Simulation summary

6-atom Cu cluster on hydroxylated monoclinic HfO2(-111), with 2.3 terminal OH and 2.3 bridging OH per nm², lowest-energy structure found, unreacted with the surface
functional: PBEsol
remark: the same calculation in r2SCAN+rVV10 missed its lab check
binding energy per atom against isolated adatoms (positive if bound): 1.44 eV
energy to detach one atom as an isolated adatom: 1.71 eV
energy per atom relative to the bulk metal: 1.43 eV
binding energy per atom against free atoms (positive if bound): 2.65 eV
energy to split into adsorbed clusters of 4 and 2 atoms: 0.50 eV
energy to split into adsorbed clusters of 3 and 3 atoms: 1.82 eV

Cu 5-atom cluster on dimerized Si(100)-(2×1) carrying a single Cl on every dimer atom, lowest-energy structure found, unreacted with the surface
functional: rev-vdW-DF2
remark: the same calculation in r2SCAN+rVV10 missed its lab check; an atom lies within the surface; rests on an intact structure that is metastable against reacting with the surface
binding energy per atom against isolated adatoms (positive if bound): 0.68 eV
energy to detach one atom as an isolated adatom: 0.87 eV
energy per atom relative to the bulk metal: 1.16 eV
binding energy per atom against free atoms (positive if bound): 2.43 eV
energy to split into adsorbed clusters of 3 and 2 atoms: 0.96 eV

a 6-atom Co cluster on Ir(111), lowest form found, unreacted with the surface
functional: r²SCAN+rVV10
remark: this method missed its lab check; a larger cell may hold a lower, longer shape
binding energy per atom against isolated adatoms (positive if bound): 0.37 eV
energy to detach one atom as an isolated adatom: 0.61 eV
binding energy per atom against free atoms (positive if bound): 4.45 eV
energy to split into adsorbed clusters of 4 and 2 atoms: 1.11 eV
energy to split into adsorbed clusters of 3 and 3 atoms: 0.85 eV

a 4-atom Sn cluster on monolayer WSe2, lowest form found, unreacted with the surface
functional: r²SCAN+rVV10
remark: this method missed its lab check; the flat form isn't level
binding energy per atom against isolated adatoms (positive if bound): 1.51 eV
energy to detach one atom as an isolated adatom: 2.49 eV
binding energy per atom against free atoms (positive if bound): 2.49 eV
energy to split into adsorbed clusters of 2 and 2 atoms: 2.76 eV

Rh 3-atom cluster on dimerized Ge(100)-(2×1) carrying a single H on every dimer atom, lowest-energy isomer located, incl. any surface reaction
functional: rev-vdW-DF2
remark: the same calculation in r2SCAN+rVV10 missed its lab check; it reacts with the surface, and a lower structure may well be missing
binding energy per atom against isolated adatoms (positive if bound): 0.96 eV
energy per atom relative to the bulk metal: 0.54 eV
binding energy per atom against free atoms (positive if bound): 5.57 eV

cluster of 5 Co atoms on a 1L h-BN sheet, lowest-energy structure found, unreacted with the surface
functional: rev-vdW-DF2
remark: the same calculation in r2SCAN+rVV10 missed its lab check; a cluster changed between flat and heaped in this method; the flat form may be barely stable, or a saddle; the flat form isn't level
binding energy per atom against isolated adatoms (positive if bound): 2.12 eV
energy to detach one atom as an isolated adatom: 2.91 eV
energy per atom relative to the bulk metal: 2.48 eV
binding energy per atom against free atoms (positive if bound): 2.69 eV
energy to split into adsorbed clusters of 3 and 2 atoms: 3.41 eV

Sb2/Ru(0001), lowest-energy structure found, unreacted with the surface
functional: r²SCAN+rVV10
remark: this method missed its lab check
binding energy per atom against isolated adatoms (positive if bound): 0.02 eV
energy to detach one atom as an isolated adatom: 0.04 eV
binding energy per atom against free atoms (positive if bound): 4.73 eV

Pd5/Cu(100), lowest-energy structure found, unreacted with the surface
functional: RPBE
remark: the same calculation in r2SCAN+rVV10 missed its lab check; a larger cell may hold a lower, longer shape; rests on an intact structure that is metastable against reacting with the surface
binding energy per atom against isolated adatoms (positive if bound): 0.16 eV
energy to detach one atom as an isolated adatom: 0.21 eV
binding energy per atom against free atoms (positive if bound): 3.03 eV
energy to split into adsorbed clusters of 3 and 2 atoms: 0.26 eV

Sb4 cluster adsorbed on monolayer WS2, lowest-energy structure found, unreacted with the surface
functional: r²SCAN+rVV10
remark: this method missed its lab check
binding energy per atom against isolated adatoms (positive if bound): 2.17 eV
energy to detach one atom as an isolated adatom: 3.62 eV
binding energy per atom against free atoms (positive if bound): 2.41 eV
energy to split into adsorbed clusters of 2 and 2 atoms: 3.32 eV

supported Pd_5 cluster on bare TiN(100), lowest-energy structure found, unreacted with the surface
functional: RPBE
remark: the same calculation in r2SCAN+rVV10 missed its lab check
binding energy per atom against isolated adatoms (positive if bound): 0.60 eV
energy to detach one atom as an isolated adatom: 0.83 eV
binding energy per atom against free atoms (positive if bound): 2.46 eV
energy to split into adsorbed clusters of 3 and 2 atoms: 1.43 eV

Bi3/W(110), lowest-energy structure found, unreacted with the surface
functional: PBEsol
remark: the same calculation in r2SCAN+rVV10 missed its lab check
binding energy per atom against isolated adatoms (positive if bound): -0.07 eV
energy to detach one atom as an isolated adatom: -0.12 eV
binding energy per atom against free atoms (positive if bound): 4.57 eV

Al3/Mo(110), lowest-energy structure found, unreacted with the surface
functional: RPBE
remark: the same calculation in r2SCAN+rVV10 missed its lab check
binding energy per atom against isolated adatoms (positive if bound): 0.22 eV
energy to detach one atom as an isolated adatom: 0.33 eV
energy per atom relative to the bulk metal: -0.60 eV
binding energy per atom against free atoms (positive if bound): 3.75 eV

a 2-atom W cluster on θ-TaN(0001), with a full layer of NH in the places of the next N, lowest form found, unreacted with the surface
functional: RPBE
remark: the same calculation in r2SCAN+rVV10 missed its lab check; rests on an intact structure that is metastable against reacting with the surface; an idealized termination
binding energy per atom against isolated adatoms (positive if bound): 0.25 eV
energy to detach one atom as an isolated adatom: 0.51 eV
energy per atom relative to the bulk metal: 3.83 eV
binding energy per atom against free atoms (positive if bound): 3.83 eV

a 2-atom Ag cluster on α-cristobalite SiO2(101) with 4.9 single silanols per nm², lowest form found, unreacted with the surface
functional: rev-vdW-DF2
remark: the same calculation in r2SCAN+rVV10 missed its lab check
binding energy per atom against isolated adatoms (positive if bound): 1.02 eV
energy to detach one atom as an isolated adatom: 2.03 eV
energy per atom relative to the bulk metal: 1.53 eV
binding energy per atom against free atoms (positive if bound): 1.24 eV

Ni3 cluster adsorbed on monolayer MoS2, lowest-energy structure found, unreacted with the surface
functional: rev-vdW-DF2
remark: the same calculation in r2SCAN+rVV10 missed its lab check
binding energy per atom against isolated adatoms (positive if bound): 0.09 eV
energy to detach one atom as an isolated adatom: 0.19 eV
energy per atom relative to the bulk metal: 1.37 eV

Au4/Ag(111), lowest-energy structure found, unreacted with the surface
functional: PBEsol
remark: the same calculation in r2SCAN+rVV10 missed its lab check; a larger cell may hold a lower, longer shape
binding energy per atom against isolated adatoms (positive if bound): 0.23 eV
energy to detach one atom as an isolated adatom: 0.37 eV
energy per atom relative to the bulk metal: 0.52 eV
binding energy per atom against free atoms (positive if bound): 3.21 eV
energy to split into adsorbed clusters of 2 and 2 atoms: 0.60 eV

supported Mo_4 cluster on bare MgO(100), lowest-energy structure found, unreacted with the surface
functional: r²SCAN+rVV10
remark: this method missed its lab check
binding energy per atom against isolated adatoms (positive if bound): 2.18 eV
energy to detach one atom as an isolated adatom: 3.75 eV
energy per atom relative to the bulk metal: 3.17 eV
binding energy per atom against free atoms (positive if bound): 2.82 eV
energy to split into adsorbed clusters of 2 and 2 atoms: 2.99 eV

2-atom Pt nanocluster on a single-layer 1T-SnS2 nanosheet, lowest-energy isomer located, incl. any surface reaction
functional: PBEsol
remark: the same calculation in r2SCAN+rVV10 missed its lab check; it reacts with the surface, and a lower structure may well be missing
binding energy per atom against isolated adatoms (positive if bound): 0.25 eV
energy per atom relative to the bulk metal: 0.57 eV

Bi_5/Gr, lowest-energy structure found, unreacted with the surface
functional: rev-vdW-DF2
remark: the same calculation in r2SCAN+rVV10 missed its lab check
binding energy per atom against isolated adatoms (positive if bound): 2.03 eV
energy to detach one atom as an isolated adatom: 1.46 eV
binding energy per atom against free atoms (positive if bound): 2.22 eV
energy to split into adsorbed clusters of 3 and 2 atoms: 2.12 eV

3-atom tungsten cluster supported on hydroxylated α-Al2O3(0001) bearing 15.3 bridging OH per square nanometre, lowest-energy structure found, unreacted with the surface
functional: rev-vdW-DF2
remark: the same calculation in r2SCAN+rVV10 missed its lab check; rests on an intact structure that is metastable against reacting with the surface
binding energy per atom against isolated adatoms (positive if bound): 3.05 eV
energy per atom relative to the bulk metal: 4.42 eV
binding energy per atom against free atoms (positive if bound): 4.31 eV

Sb_2 supported on bare W2N(001) with the tetragonal β-Mo2N structure, lowest-energy structure found, unreacted with the surface
functional: PBEsol
remark: the same calculation in r2SCAN+rVV10 missed its lab check; the surface is metastable, as it has a lower form
binding energy per atom against isolated adatoms (positive if bound): -1.16 eV
energy to detach one atom as an isolated adatom: -2.32 eV
binding energy per atom against free atoms (positive if bound): 4.08 eV

W_2 supported on β-Si3N4 (10-10) with 4.5 NH2 per nm² and 4.5 NH per nm², lowest-energy structure found, unreacted with the surface
functional: PBEsol
remark: the same calculation in r2SCAN+rVV10 missed its lab check; may include a change of the surface itself; rests on an intact structure that is metastable against reacting with the surface
binding energy per atom against isolated adatoms (positive if bound): 2.81 eV
energy to detach one atom as an isolated adatom: 5.62 eV

supported Ta_2 cluster on bare AlN(10-10), lowest-energy structure found, unreacted with the surface
functional: HSE06+D3(BJ)//r²SCAN+rVV10
remark: the same calculation in r2SCAN+rVV10 missed its lab check; rests on an intact structure that is metastable against reacting with the surface
binding energy per atom against isolated adatoms (positive if bound): 0.59 eV
energy to detach one atom as an isolated adatom: 1.19 eV
binding energy per atom against free atoms (positive if bound): 5.19 eV

Sn2/Ti(0001), lowest-energy structure found, unreacted with the surface
functional: r²SCAN+rVV10
remark: this method missed its lab check; the slab's magnetism may be an artefact
binding energy per atom against isolated adatoms (positive if bound): 0.12 eV
energy to detach one atom as an isolated adatom: 0.24 eV
binding energy per atom against free atoms (positive if bound): 4.43 eV